Simulation summary

| Crystal | Space group | Theory | Remark | ΔEf [eV atom⁻¹] |
|---|---|---|---|---|
| Y2Ba2O5 | C2/m, no. 12 | BEEF-vdW | - | -3.19 |
| AlWMoTi | P4mm, no. 99 | BEEF-vdW | - | -0.19 |
| antiperovskite AlY3C | - | PET-OMAD-S (machine-learned potential) | - | -0.46 |
| NbScO4 | I41/amd, no. 141 | HSE06 hybrid DFT | - | -3.12 |
| Pd3VSe4 | P-43m, no. 215 | optB88-vdW | - | -0.30 |
| MnCd2I6 | P-31m, no. 162 | r2SCAN+rVV10 | - | -1.02 |
| Cu3Mo | Pm-3m, no. 221 | PET-OMat-S (machine-learned potential) | not the ground state | 0.47 |
| AlRh2Nb | P4/mmm, no. 123 | DFT-LDA | - | -0.80 |
| NiAl4Ge | P4/mmm | TM | - | -0.18 |
| SnTi2Mg | P4/mmm, no. 123 | rMS-RPBEl | - | -0.21 |
| CaLi2OSe | P4/mmm, no. 123 | MS-PBEl | - | -1.87 |
| AgPt4 | R-3m, no. 166 | WC | doubtful: it includes the strain energy of another functional's geometry | 0.00 |